Simulation summary

ωB97X-D3(BJ) run on the gas-phase oxidative addition Ir(hfac)(CO)2 + HI → IrH(hfac)I(CO)2, hfac: hexafluoroacetylacetonate (remark: the path may end in a higher isomer of the product) finished: I-H distance (broken bond, in the product) = 4.30 Å, I-H Mayer bond order (broken bond, in the product) = 0.14, Ir-I distance (new bond in the product) = 2.70 Å, Ir-I Mayer bond order (new bond in the product) = 0.62, Ir-H distance (new bond in the product) = 1.60 Å, Ir-H Mayer bond order (new bond in the product) = 0.78
HISS run on SiO2 on Si0.75Ge0.25(001) pseudomorphic to Si, Si dangling bond (backed by two Si and one Ge, a centre of the Pb family) with added F near the interface, 0.9 Å into the Si0.75Ge0.25 from interface 1 (remark: one site in one model; the site was built around H, so may be tight; a lower structure may be missing; not checked against measurements) finished: passivation reaction energy (negative if exothermic) exchanging atoms with F2 molecules (Fermi level at mid-gap of Si0.75Ge0.25) = -5.09 eV, passivation reaction energy (negative if exothermic) from HF, releasing 1/2 H2 (Fermi level at mid-gap of Si0.75Ge0.25) = -2.05 eV
TASK on r2SCAN geometries run on In2O3 (Ia-3) with Bi on 3.12% of the In sites (9.5×10²⁰ cm⁻³), periodic array of neutral dopants, site beside 6 O, at the undoped r2SCAN lattice, site symmetry -3, no spin-orbit coupling (remark: not checked against measurements; another form is close in energy, and other methods may prefer it; the conduction band edge is ill-defined) finished: shift on doping of the lowest level into which the conduction band edge splits = -1.746 eV, spectral weight of the lowest level into which the conduction band edge splits = 22 %, shift on doping of the second-lowest level into which the conduction band edge splits = 0.319 eV, spectral weight of the second-lowest level into which the conduction band edge splits = 77 %
harmonic transition-state theory on RPBE//rev-vdW-DF2 run on breakdown of CHCHCCH already adsorbed on iridium (100) into C2H2* and CHC* finished: log10 of the forward rate constant in s⁻¹ (200 °C) = 1.0, log10 of the forward rate constant in s⁻¹ (300 °C) = 3.2, log10 of the forward rate constant in s⁻¹ (400 °C) = 4.7, log10 of the backward rate constant in s⁻¹ (300 °C, per site at unit coverages) = -0.5
rev-vdW-DF2 run on Al(N(CH3)2)2Cp adsorbed on Al/Cu-terminated θ-CuAl2(101) (remark: this method missed its lab check; the surface itself rearranges) finished: formation energy (against Al(N(CH3)2)2Cp(g)) = -2.35 eV, formation energy (against Al(s), CH4(g), NH3(g) and H2(g)) = 6.88 eV
ωB97M-V/SMD//B3LYP-D4 run on the first intermediate in the aqueous cleavage of the Si-N bond of SiF3-NHSi(OH)3 (a cluster model of silicon nitride) by water, 3 further explicit waters, in pure water, associative path; at this point: adduct finished: Si-N Wiberg bond order (bond to the leaving group) = 0.76, intrinsic atomic orbital charge on the central Si = 1.99 e, intrinsic atomic orbital charge on the leaving N = -1.22 e, Si-O Wiberg bond order (new bond) = 0.56
r2SCAN+rVV10 run on SnF4(s) (I4/mmm), etch reaction SnF4(s) + H2O(g) → SnF3(OH)(g) + HF(g) finished: overall reaction energy per atom removed = 2.35 eV
PBE0-D3(BJ)//ωB97X-D3(BJ) run on the gas-phase ligand exchange SiH(OCH3)3 + AlH3 → SiH2(OCH3)2 + AlH2(CH3O) (remark: not checked against measurements) finished: reaction enthalpy at 298 K = -19.2 kJ/mol
transition-state theory on rev-vdW-DF2//r2SCAN+rVV10 run on otherwise H-covered diamond(001)-2×1, reaction H(g) + CH3* → CH4(g) (abstraction by a radical) at a surface C atom, a neighbouring C bears H, 1.01 nm² cell (remark: r2SCAN+rVV10 missed its lab check on barriers) finished: log10 of the rate of crossing the barrier in s⁻¹ (from the gas at 1 Torr, per free site, 700 °C) = 0.0, log10 of the rate of crossing the barrier in s⁻¹ (from the gas at 1 Torr, per free site, 900 °C) = 1.0, log10 of the rate of crossing the barrier in s⁻¹ (from the gas at 1 Torr, per free site, 1100 °C) = 1.7
r2SCAN+rVV10//rev-vdW-DF2 run on reaction Mo(PhEt)2* + O* → Mo(cyclo[C(CHCH3)CHCHCHCHCH])(PhEt)* + OH* on Mo(111), PhEt: ethylbenzene (remark: this method puts whole depositions too far uphill; an adsorbate's ring lies on the surface, and has nearly left its metal) finished: reaction energy (each species adsorbed separately) = -3.04 eV
r2SCAN+rVV10 on r2SCAN geometries run on Ca interstitial in a-Al3O3N, mean over cells' lowest sites (remark: not checked against measurements; a learned potential made the glass; a charge between them is left out, as it didn't stay on the guest) finished: transition level above valence band (+2/0) = 2.79 eV
RPBE run on N dangling bond bonded to three Ga, close to the interface of SiO2 on polar Al0.25Ga0.75N faces, 0.9 Å into the Al0.25Ga0.75N from interface 2, the N face, (000-1), of Al0.25Ga0.75N against SiO2, total charge 0, reaction: N-H + H′2 → N-H′ + HH′ (remark: one path at one site in one model; not checked against measurements) finished: energy of the initial state relative to the neutral passivated site alone and H2 in the gas = 0.18 eV, energy of the transition state relative to the neutral passivated site alone and H2 in the gas = 2.84 eV, energy of the final state relative to the neutral passivated site alone and H2 in the gas = 0.18 eV
PBEsol on HSE06 geometries run on diamond cubic Si (Fd-3m, #227), complex of substitutional gold and substitutional antimony, charge 0, spin 1, about C3v symmetry (remark: the ground state is unsure) finished: net spin on all the Au atoms = 0.31 electrons, net spin on all the Sb atoms = 0.02 electrons, net spin on all the Si atoms = 1.67 electrons
DFT (r2SCAN) run on amorphous Ga-Zn oxide (Ga:Zn = 5:1), O atom (bonded to 3 Ga and 1 Zn; 3.76 Å from the defect) at an O vacancy (charge +2; the missing O was bonded to 2 Ga and 1 Zn; nearest metals Ga at 1.8 Å, Zn at 2.4 Å, Ga at 2.5 Å, Ga at 3.2 Å and Ga at 3.5 Å) (remark: not checked against measurements; a learned potential made the glass; without the cell's charged background, about 0.2 eV higher per unit of positive charge; with the core hole its sign may differ) finished: initial-state O 1s binding-energy shift (relative to its element's mean in the defect-free film) = 0.03 eV, initial-state O 1s binding-energy shift (relative to the same atom without the defect) = 0.37 eV
r2SCAN+rVV10 run on PH3 adsorbed on AlN(0001), F-terminated at θ = 3/4 with respect to top Al, coverage 1.00 per nm², intact (remark: the slab has an unscreened polarization field; a bond of the surface opens) finished: deformation energy of the surface = 0.57 eV, deformation energy of the adsorbate = 0.23 eV, interaction energy of the deformed adsorbate and surface = -2.64 eV, nonlocal dispersion term of the adsorption energy = -0.16 eV, zero-point energy change on adsorption = 0.12 eV, highest harmonic wavenumber of the adsorbate = 2533 cm-1
DFT (r2SCAN) run on cubic Y2O3 (Ia-3, #206), complex of a silicon-on-yttrium substitution and a silicon-on-yttrium substitution, charge +2, C1 symmetry, local vibrational mode: the 5th highest of 8 (remark: its lab check passed, but had no case like this) finished: isotope shift of the harmonic wavenumber (³⁰Si in place of ²⁸Si at both of the defect's Si) = -10.6 cm-1, isotope shift of the harmonic wavenumber (¹⁸O in place of ¹⁶O at an O 1.69 Å from the defect's Si) = -14.7 cm-1
DFT (r2SCAN) run on amorphous In-Ga oxide (In:Ga = 2:1), O atom (neighbours Ga at 1.93 Å (which has 5 O), In at 2.08 Å (5 O), Ga at 2.21 Å (4 O), In at 2.40 Å (6 O); 3.01 Å from the defect) at interstitial H (charge -1; as H on metal; nearest metals Ga at 1.6 Å, In at 2.1 Å, Ga at 3.0 Å, Ga at 3.1 Å and Ga at 3.4 Å) (remark: not checked against measurements; a learned potential made the glass; usually not the lowest form at this charge; without the cell's charged background, about 0.2 eV higher per unit of positive charge; with the core hole its sign may differ) finished: initial-state O 1s binding-energy shift (relative to its element's mean in the defect-free film) = -0.31 eV, initial-state O 1s binding-energy shift (relative to the same atom without the defect) = -0.24 eV
rev-vdW-DF2 run on Al(CH3)3F on Pt(111) (remark: a bond is so stretched that an adsorbate may be little more than its pieces) finished: net Bader charge on the adsorbate = 1.22 e, work function change on adsorption (one adsorbate per 1.29 nm²) = -0.54 eV, highest harmonic wavenumber of the adsorbate = 3028 cm-1
DFT (r2SCAN) run on a-Ga-Zn-O (cation ratio Ga:Zn = 1:2), O atom (neighbours Zn at 1.89 Å (which has 4 O), Zn at 1.92 Å (4 O), Zn at 2.00 Å (4 O), Zn at 2.13 Å (3 O); 3.31 Å from the defect) at an O vacancy (charge 0; the missing O was bonded to 1 Ga and 2 Zn; nearest metals Zn at 1.6 Å, Zn at 1.6 Å, Ga at 1.6 Å, Zn at 3.3 Å and Zn at 3.4 Å) (remark: not checked against measurements; a learned potential made the glass; with the core hole its sign may differ) finished: initial-state O 1s binding-energy shift (relative to its element's mean in the defect-free film) = 0.05 eV, initial-state O 1s binding-energy shift (relative to the same atom without the defect) = 0.73 eV
RPBE at r2SCAN's lattice run on zincblende GaAs (F-43m, #216), complex of an oxygen-on-arsenic substitution and the hydrogen interstitial, charge 0, C3v symmetry, local vibrational mode: the 2nd highest of 4, shared by the defect's O and H, 2-fold degenerate (remark: the cell may be too small) finished: harmonic wavenumber (64-site cell, one k-point) = 428 cm-1
PBEsol in Quantum ESPRESSO on r2SCAN+rVV10 geometries run on freestanding HfO2 membrane with (111) faces and 5 cation layers, derived from the centrosymmetric Pbcn polymorph, indexed on a 4.9 × 5.7 × 5.2 Å cell, at -3% biaxial strain, bare (remark: not checked against measurements; it may have no barrier to the lower form; only metastable) finished: surface energy (mean of both faces, relative to the equally strained crystal) = 1.34 J/m2
hybrid DFT (HSE06) run on an O vacancy with added NH near the interface of amorphous Al2O3 on β-Ga2O3(-201), 1.1 Å into the amorphous Al2O3 from interface 1 (remark: one site in one model; shallow levels aren't counted; the passivant doesn't stay bonded at the defect; includes a wider rearrangement of the stack; a more oxidized form may be more stable; a charge that is stable in HSE06 wasn't tried in r2SCAN) finished: stable charge with the Fermi level at the VBM of β-Ga2O3 = 6 e, stable charge with the Fermi level at the CBM of β-Ga2O3 = 0.00 e
hybrid DFT (HSE06) run on 4H-SiC (P6_3mc, #186), complex of a vanadium-on-silicon substitution and the fluorine interstitial, 4H polytype, charge +1, spin 1/2, on the quasi-cubic site of Si, about C1 symmetry, nucleus: Si with 4 C at 1.87 to 1.89 Å, 3.22 Å from the atom with the most spin (remark: the isotropic part lacks core polarization) finished: principal ²⁹Si hyperfine value (smallest in size) = -8.95 MHz, principal ²⁹Si hyperfine value (middle in size) = -9.40 MHz, principal ²⁹Si hyperfine value (largest in size) = -10.9 MHz
DFT (r2SCAN) run on inverse spinel Zn2SnO4 (P4_122, #91), beryllium-on-tin substitution (remark: this charge state isn't settled) finished: distance from the Be atom to its nearest neighbour, O (charge +2) = 1.60 Å, displacement of the Be atom from the lattice site (charge +2) = 0.83 Å, distance from the Be atom to its nearest neighbour, O (charge +1) = 1.61 Å, displacement of the Be atom from the lattice site (charge +1) = 0.73 Å, distance from the Be atom to its nearest neighbour, O (charge -1) = 1.57 Å, displacement of the Be atom from the lattice site (charge -1) = 0.82 Å